A freestanding 0.79 nm thick membrane with (0001) surface orientation, made of hexagonal Co (cobalt) [P63/mmc] (number of atomic layers: 4, T: 300 K, transport axis: [1-100]) was studied in PBEsol (remark: not checked against measurements; a lower magnetic state may have been missed), where its ballistic conductance per width (Fermi level shifted by -0.2 eV) equals 11.5 G₀/nm, its ballistic conductance per width (Fermi level shifted by -0.1 eV) equals 11.5 G₀/nm, its ballistic conductance per width (Fermi level shifted by +0.1 eV) equals 13.4 G₀/nm and its ballistic conductance per width (Fermi level shifted by +0.2 eV) equals 14.7 G₀/nm.
A freestanding 0.64 nm thick membrane with (0001) surface orientation, made of hexagonal Ru (ruthenium) [P63/mmc] (slab of 3 atomic layers, ordered N adlayer (7.9 atoms/nm²) on the top surface, 300 K, transport along [11-20]) was studied in PBEsol on rescaled r²SCAN geometries (remark: not checked against measurements), where its ballistic conductance per width (Fermi level shifted by -0.2 eV) equals 10.7 G₀/nm, its ballistic conductance per width (Fermi level shifted by -0.1 eV) equals 11.7 G₀/nm, its ballistic conductance per width (Fermi level shifted by +0.1 eV) equals 11.4 G₀/nm and its ballistic conductance per width (Fermi level shifted by +0.2 eV) equals 11.1 G₀/nm.
Within r2SCAN, a free-standing 1.76 nm thick (111) film of Rh [Fm-3m] (8 atomic layers, 300 K, current along [10-1]) (remark: not checked against measurements; the relaxation wasn't fully converged; magnetic here, unlike the bulk, perhaps spuriously; its moments are unsure; functionals differ widely on its moments) is found to have a ballistic conductance per width of 41.0 G₀/nm, a ballistic conductance per cross-sectional area of 1.81 ×10¹⁵ S/m², a ratio to the bulk's ballistic conductance per area of 0.782, a ratio to the bulk's conductivity (at the same constant relaxation time) of 0.638 and a share of the ballistic conductance in the majority spin channel of 50 %.
A freestanding 0.71 nm thick membrane with (111) surface orientation, made of cubic Al3Sc (scandium trialuminide) [Pm-3m] (number of atomic layers: 3, T: 300 K, transport axis: [1-21]) was studied in RPBE on rescaled r²SCAN geometries (remark: not checked against measurements), where its ballistic conductance per width equals 3.24 G₀/nm, its ballistic conductance per cross-sectional area equals 0.351 ×10¹⁵ S/m², its ratio to the bulk's ballistic conductance per area equals 0.631 and its ratio to the bulk's conductivity (at the same constant relaxation time) equals 0.293.
Within RPBE on rescaled r²SCAN geometries, a freestanding 1.41 nm thick membrane with (110) surface orientation, made of cubic Nb (niobium) [Im-3m] (number of atomic layers: 6, T: 300 K, transport axis: [1-1-1]) (remark: not checked against measurements) is found to have a ballistic conductance per width (Fermi level shifted by -0.2 eV) of 27.6 G₀/nm, a ballistic conductance per width (Fermi level shifted by -0.1 eV) of 25.9 G₀/nm, a ballistic conductance per width (Fermi level shifted by +0.1 eV) of 23.9 G₀/nm and a ballistic conductance per width (Fermi level shifted by +0.2 eV) of 23.0 G₀/nm.
A freestanding 1.84 nm thick membrane with (111) surface orientation, made of cubic CoSi2 (cobalt disilicide) [Fm-3m] (atomic layers: 18, termination: Si on Co (both surfaces), as-cut outer layer spacing: 0.77 Å, adsorbate: H (ordered, top surface), coverage: 8.2 atoms/nm², temperature: 300 K, current direction: [1-21]) was studied in PBEsol on rescaled r²SCAN geometries (remark: not checked against measurements), where its ballistic conductance per width equals 16.2 G₀/nm, its ballistic conductance per cross-sectional area equals 0.683 ×10¹⁵ S/m², its ratio to the bulk's ballistic conductance per area equals 0.834, its ratio to the bulk's conductivity (at the same constant relaxation time) equals 0.673 and its ratio to the clean film's ballistic conductance (along the same crystal direction) equals 0.842.
Within PBEsol on rescaled r²SCAN geometries, a freestanding 1.04 nm thick membrane with (100) surface orientation, made of cubic RuAl (ruthenium aluminide) [Pm-3m] (7 atomic layers, Al-terminated on both sides, ordered F adlayer of 5.6 atoms/nm² on the top surface, T = 300 K, transport along [011]) (remark: not checked against measurements) is found to have a ballistic conductance per width of 12.1 G₀/nm, a ballistic conductance per cross-sectional area of 0.900 ×10¹⁵ S/m², a ratio to the bulk's ballistic conductance per area of 0.657, a ratio to the bulk's conductivity (at the same constant relaxation time) of 0.580 and a ratio to the clean film's ballistic conductance (along the same crystal direction) of 1.15.
A free-standing 0.88 nm thick (0001) film of NbSi2 [P6222] (4 atomic layers, 300 K, current along [10-10]) was studied in PBEsol + non-self-consistent spin-orbit coupling on rescaled r²SCAN geometries (remark: not checked against measurements), where its ballistic conductance per width (Fermi level shifted by -0.2 eV) equals 5.74 G₀/nm, its ballistic conductance per width (Fermi level shifted by -0.1 eV) equals 6.71 G₀/nm, its ballistic conductance per width (Fermi level shifted by +0.1 eV) equals 6.68 G₀/nm and its ballistic conductance per width (Fermi level shifted by +0.2 eV) equals 5.65 G₀/nm.
A freestanding 1.12 nm thick membrane with (10-10) surface orientation, made of hexagonal MoP (molybdenum phosphide) [P-6m2] (8-atomic-layer slab with inequivalent surfaces, ordered F overlayer adsorbed on the P-terminated top at a coverage of 9.7 atoms nm⁻², current in the [0001] direction at 300 K) was studied in r2SCAN (remark: not checked against measurements), where its ballistic conductance per width equals 7.04 G₀/nm, its ballistic conductance per cross-sectional area equals 0.486 ×10¹⁵ S/m², its ratio to the bulk's ballistic conductance per area equals 0.662, its ratio to the bulk's conductivity (at the same constant relaxation time) equals 0.390 and its ratio to the clean film's ballistic conductance (along the same crystal direction) equals 0.873.
A freestanding 0.81 nm thick membrane with (111) surface orientation, made of cubic RhSi (rhodium silicide) [P213] (asymmetric slab of 12 atomic layers, Rh-terminated top surface cut 0.81 Å above the next Si layer, T = 300 K, transport along [10-1]) was studied in RPBE on rescaled r²SCAN geometries (remark: not checked against measurements; very sensitive to the Fermi level), where its ballistic conductance per width (Fermi level shifted by -0.2 eV) equals 2.75 G₀/nm, its ballistic conductance per width (Fermi level shifted by -0.1 eV) equals 3.61 G₀/nm, its ballistic conductance per width (Fermi level shifted by +0.1 eV) equals 1.03 G₀/nm and its ballistic conductance per width (Fermi level shifted by +0.2 eV) equals 0.150 G₀/nm.
Within RPBE on rescaled r²SCAN geometries, a free-standing 0.46 nm thick (100) film of ZrN [Fm-3m] (2 atomic layers, 300 K, current along [001]) (remark: not checked against measurements) is found to have a ballistic conductance per width (Fermi level shifted by -0.2 eV) of 6.18 G₀/nm, a ballistic conductance per width (Fermi level shifted by -0.1 eV) of 6.86 G₀/nm, a ballistic conductance per width (Fermi level shifted by +0.1 eV) of 7.71 G₀/nm and a ballistic conductance per width (Fermi level shifted by +0.2 eV) of 8.10 G₀/nm.
Within PBEsol + non-self-consistent spin-orbit coupling on rescaled r²SCAN geometries, a freestanding 4 nm thick membrane with (111) surface orientation, made of cubic Ir (iridium) [Fm-3m] (number of atomic layers: 18, T: 300 K, transport axis: [10-1]) (remark: not checked against measurements; a lower magnetic state may have been missed) is found to have a ballistic conductance per width of 86.8 G₀/nm, a ballistic conductance per cross-sectional area of 1.69 ×10¹⁵ S/m², a ratio to the bulk's ballistic conductance per area of 0.869 and a ratio to the bulk's conductivity (at the same constant relaxation time) of 0.724.
Within PBEsol on rescaled r²SCAN geometries, a freestanding 1.7 nm thick membrane with (001) surface orientation, made of orthorhombic TiSi2 (titanium disilicide) [Fddd] (8-atomic-layer slab, current in the [100] direction at 300 K, axes chosen so that a < b < c) (remark: not checked against measurements) is found to have a ballistic conductance per width (Fermi level shifted by -0.2 eV) of 11.5 G₀/nm, a ballistic conductance per width (Fermi level shifted by -0.1 eV) of 11.5 G₀/nm, a ballistic conductance per width (Fermi level shifted by +0.1 eV) of 12.3 G₀/nm and a ballistic conductance per width (Fermi level shifted by +0.2 eV) of 13.9 G₀/nm.
Within PBEsol on rescaled r²SCAN geometries, a freestanding 1.86 nm thick membrane with (111) surface orientation, made of cubic Cu (copper) [Fm-3m] (slab of 9 atomic layers, ordered N adlayer (9 atoms/nm²) on the top surface, 300 K, transport along [10-1]) (remark: not checked against measurements) is found to have a ballistic conductance per width of 19.0 G₀/nm, a ballistic conductance per cross-sectional area of 0.796 ×10¹⁵ S/m², a ratio to the bulk's ballistic conductance per area of 0.673, a ratio to the bulk's conductivity (at the same constant relaxation time) of 0.479 and a ratio to the clean film's ballistic conductance (along the same crystal direction) of 0.666.
A freestanding 0.95 nm thick membrane with (100) surface orientation, made of cubic Mo (molybdenum) [Im-3m] (number of atomic layers: 6, T: 300 K, transport axis: [011]) was studied in r2SCAN (remark: not checked against measurements), where its ballistic conductance per width (Fermi level shifted by -0.2 eV) equals 14.0 G₀/nm, its ballistic conductance per width (Fermi level shifted by -0.1 eV) equals 12.5 G₀/nm, its ballistic conductance per width (Fermi level shifted by +0.1 eV) equals 11.1 G₀/nm and its ballistic conductance per width (Fermi level shifted by +0.2 eV) equals 8.96 G₀/nm.
Within PBEsol on rescaled r²SCAN geometries, a free-standing 1.06 nm thick (110) film of IrAl [Pm-3m] (5 atomic layers, with 7.9 Cl atoms/nm² adsorbed in an ordered layer on the top face, 300 K, current along [1-10]) (remark: not checked against measurements; the adsorbed atoms are so close that they probably repel and overlap) is found to have a ballistic conductance per width (Fermi level shifted by -0.2 eV) of 5.09 G₀/nm, a ballistic conductance per width (Fermi level shifted by -0.1 eV) of 5.13 G₀/nm, a ballistic conductance per width (Fermi level shifted by +0.1 eV) of 4.38 G₀/nm and a ballistic conductance per width (Fermi level shifted by +0.2 eV) of 3.88 G₀/nm.
A freestanding 0.67 nm thick membrane with (110) surface orientation, made of cubic W (tungsten) [Im-3m] (slab of 3 atomic layers, ordered O adlayer (7 atoms/nm²) on the top surface, 300 K, transport along [1-1-1]) was studied in r2SCAN (remark: not checked against measurements), where its ballistic conductance per width (Fermi level shifted by -0.2 eV) equals 7.90 G₀/nm, its ballistic conductance per width (Fermi level shifted by -0.1 eV) equals 7.62 G₀/nm, its ballistic conductance per width (Fermi level shifted by +0.1 eV) equals 8.21 G₀/nm and its ballistic conductance per width (Fermi level shifted by +0.2 eV) equals 8.66 G₀/nm.
A free-standing 1.72 nm thick (100) film of TaAs [I41md] (10 atomic layers, 300 K, current along [010]) was studied in PBEsol + non-self-consistent spin-orbit coupling on rescaled r²SCAN geometries (remark: not checked against measurements), where its ballistic conductance per width equals 2.68 G₀/nm, its ballistic conductance per cross-sectional area equals 0.121 ×10¹⁵ S/m², its ratio to the bulk's ballistic conductance per area equals 3.68 and its ratio to the bulk's conductivity (at the same constant relaxation time) equals 2.01.
A freestanding 0.61 nm thick membrane with (110) surface orientation, made of cubic NiAl (nickel monoaluminide) [Pm-3m] (slab of 3 atomic layers, ordered H adlayer (8.6 atoms/nm²) on the top surface, 300 K, transport along [001]) was studied in PBEsol on rescaled r²SCAN geometries (remark: not checked against measurements), where its ballistic conductance per width (Fermi level shifted by -0.2 eV) equals 8.81 G₀/nm, its ballistic conductance per width (Fermi level shifted by -0.1 eV) equals 8.36 G₀/nm, its ballistic conductance per width (Fermi level shifted by +0.1 eV) equals 6.97 G₀/nm and its ballistic conductance per width (Fermi level shifted by +0.2 eV) equals 6.70 G₀/nm.
A free-standing 0.7 nm thick (110) film of Ta [Im-3m] (3 atomic layers, with 6.5 N atoms/nm² adsorbed in an ordered layer on the top face, 300 K, current along [001]) was studied in r2SCAN (remark: not checked against measurements), where its ballistic conductance per width (Fermi level shifted by -0.2 eV) equals 10.1 G₀/nm, its ballistic conductance per width (Fermi level shifted by -0.1 eV) equals 9.86 G₀/nm, its ballistic conductance per width (Fermi level shifted by +0.1 eV) equals 10.2 G₀/nm and its ballistic conductance per width (Fermi level shifted by +0.2 eV) equals 10.4 G₀/nm.
A freestanding 0.73 nm thick membrane with (110) surface orientation, made of cubic Ag (silver) [Fm-3m] (number of atomic layers: 5, T: 300 K, transport axis: [1-10]) was studied in PBEsol on rescaled r²SCAN geometries (remark: not checked against measurements), where its ballistic conductance per width (Fermi level shifted by -0.2 eV) equals 8.78 G₀/nm, its ballistic conductance per width (Fermi level shifted by -0.1 eV) equals 8.93 G₀/nm, its ballistic conductance per width (Fermi level shifted by +0.1 eV) equals 9.14 G₀/nm and its ballistic conductance per width (Fermi level shifted by +0.2 eV) equals 9.08 G₀/nm.
Within RPBE on rescaled r²SCAN geometries, a freestanding 0.41 nm thick membrane with (110) surface orientation, made of cubic RuSi (ruthenium monosilicide) [Pm-3m] (number of atomic layers: 2, T: 300 K, transport axis: [1-10]) (remark: not checked against measurements) is found to have a ballistic conductance per width (Fermi level shifted by -0.2 eV) of 6.05 G₀/nm, a ballistic conductance per width (Fermi level shifted by -0.1 eV) of 5.45 G₀/nm, a ballistic conductance per width (Fermi level shifted by +0.1 eV) of 5.22 G₀/nm and a ballistic conductance per width (Fermi level shifted by +0.2 eV) of 5.49 G₀/nm.
A freestanding 1.15 nm thick membrane with (111) surface orientation, made of cubic Al (aluminum) [Fm-3m] (slab of 5 atomic layers, ordered F adlayer (7.3 atoms/nm²) on the top surface, 300 K, transport along [10-1]) was studied in r2SCAN (remark: not checked against measurements), where its ballistic conductance per width (Fermi level shifted by -0.2 eV) equals 13.5 G₀/nm, its ballistic conductance per width (Fermi level shifted by -0.1 eV) equals 14.4 G₀/nm, its ballistic conductance per width (Fermi level shifted by +0.1 eV) equals 15.9 G₀/nm and its ballistic conductance per width (Fermi level shifted by +0.2 eV) equals 16.0 G₀/nm.
Within r2SCAN, a free-standing 0.5 nm thick (100) film of NbP [I41md] (3 atomic layers, 300 K, current along [010]) (remark: not checked against measurements; magnetic here, unlike the bulk, perhaps spuriously; functionals differ widely on its moments) is found to have a ballistic conductance per width (Fermi level shifted by -0.2 eV) of 3.76 G₀/nm, a ballistic conductance per width (Fermi level shifted by -0.1 eV) of 3.62 G₀/nm, a ballistic conductance per width (Fermi level shifted by +0.1 eV) of 2.46 G₀/nm and a ballistic conductance per width (Fermi level shifted by +0.2 eV) of 2.90 G₀/nm.
A freestanding 0.68 nm thick membrane with (111) surface orientation, made of cubic Pt (platinum) [Fm-3m] (number of atomic layers: 3, T: 300 K, transport axis: [1-21]) was studied in PBEsol (remark: not checked against measurements), where its ballistic conductance per width (Fermi level shifted by -0.2 eV) equals 17.9 G₀/nm, its ballistic conductance per width (Fermi level shifted by -0.1 eV) equals 18.1 G₀/nm, its ballistic conductance per width (Fermi level shifted by +0.1 eV) equals 14.3 G₀/nm and its ballistic conductance per width (Fermi level shifted by +0.2 eV) equals 14.1 G₀/nm.
Within RPBE on rescaled r²SCAN geometries, a freestanding 0.76 nm thick membrane with (110) surface orientation, made of cubic NiSi2 (nickel disilicide) [Fm-3m] (number of atomic layers: 4, T: 300 K, transport axis: [1-10]) (remark: not checked against measurements) is found to have a ballistic conductance per width of 5.01 G₀/nm, a ballistic conductance per cross-sectional area of 0.501 ×10¹⁵ S/m², a ratio to the bulk's ballistic conductance per area of 0.842 and a ratio to the bulk's conductivity (at the same constant relaxation time) of 0.824.
A free-standing 0.75 nm thick (111) film of Mo3Al [Pm-3n] (11 atomic layers, both faces Al-terminated, 300 K, current along [1-21]) was studied in PBEsol + non-self-consistent spin-orbit coupling on rescaled r²SCAN geometries (remark: not checked against measurements), where its ballistic conductance per width (Fermi level shifted by -0.2 eV) equals 2.40 G₀/nm, its ballistic conductance per width (Fermi level shifted by -0.1 eV) equals 2.07 G₀/nm, its ballistic conductance per width (Fermi level shifted by +0.1 eV) equals 3.10 G₀/nm and its ballistic conductance per width (Fermi level shifted by +0.2 eV) equals 2.54 G₀/nm.
A freestanding 0.8 nm thick membrane with (110) surface orientation, made of cubic CoAl (cobalt aluminide) [Pm-3m] (slab of 4 atomic layers, ordered F adlayer (8.9 atoms/nm²) on the top surface, 300 K, transport along [1-10]) was studied in RPBE on rescaled PBEsol geometries (remark: not checked against measurements), where its ballistic conductance per width equals 4.60 G₀/nm, its ballistic conductance per cross-sectional area equals 0.438 ×10¹⁵ S/m², its ratio to the bulk's ballistic conductance per area equals 1.05, its ratio to the bulk's conductivity (at the same constant relaxation time) equals 0.436 and its ratio to the clean film's ballistic conductance (along the same crystal direction) equals 0.799.
A freestanding 1.81 nm thick membrane with (110) surface orientation, made of tetragonal MoSi2 (molybdenum disilicide) [I4/mmm] (slab of 8 atomic layers, ordered O adlayer (5.6 atoms/nm²) on the top surface, 300 K, transport along [1-10]) was studied in PBEsol on rescaled r²SCAN geometries (remark: not checked against measurements), where its ballistic conductance per width (Fermi level shifted by -0.2 eV) equals 5.07 G₀/nm, its ballistic conductance per width (Fermi level shifted by -0.1 eV) equals 4.70 G₀/nm, its ballistic conductance per width (Fermi level shifted by +0.1 eV) equals 7.32 G₀/nm and its ballistic conductance per width (Fermi level shifted by +0.2 eV) equals 6.97 G₀/nm.
A freestanding 0.63 nm thick membrane with (110) surface orientation, made of cubic RhAl (rhodium aluminide) [Pm-3m] (slab of 3 atomic layers, ordered O adlayer (8 atoms/nm²) on the top surface, 300 K, transport along [001]) was studied in PBEsol on rescaled r²SCAN geometries (remark: not checked against measurements), where its ballistic conductance per width (Fermi level shifted by -0.2 eV) equals 6.43 G₀/nm, its ballistic conductance per width (Fermi level shifted by -0.1 eV) equals 5.79 G₀/nm, its ballistic conductance per width (Fermi level shifted by +0.1 eV) equals 5.87 G₀/nm and its ballistic conductance per width (Fermi level shifted by +0.2 eV) equals 6.06 G₀/nm.
A free-standing 1.77 nm thick (10-10) film of WC [P-6m2] (14 atomic layers, unlike faces with the top one C-terminated, 300 K, current along [1-210]) was studied in r2SCAN (remark: not checked against measurements; magnetic here, unlike the bulk, perhaps spuriously; functionals differ widely on its moments; another spin state competes), where its ballistic conductance per width (Fermi level shifted by -0.2 eV) equals 15.4 G₀/nm, its ballistic conductance per width (Fermi level shifted by -0.1 eV) equals 13.7 G₀/nm, its ballistic conductance per width (Fermi level shifted by +0.1 eV) equals 10.9 G₀/nm and its ballistic conductance per width (Fermi level shifted by +0.2 eV) equals 9.89 G₀/nm.
Within RPBE on rescaled r²SCAN geometries, a freestanding 1.71 nm thick membrane with (001) surface orientation, made of tetragonal TaP (tantalum phosphide) [I41md] (Ta-terminated upper face, dissimilar lower face, 12 atomic layers, 300 K, current flow along the in-plane <100> axis of lower conductance) (remark: not checked against measurements; functionals differ widely on its moments) is found to have a ballistic conductance per width (Fermi level shifted by -0.2 eV) of 8.84 G₀/nm, a ballistic conductance per width (Fermi level shifted by -0.1 eV) of 8.78 G₀/nm, a ballistic conductance per width (Fermi level shifted by +0.1 eV) of 6.16 G₀/nm and a ballistic conductance per width (Fermi level shifted by +0.2 eV) of 4.26 G₀/nm.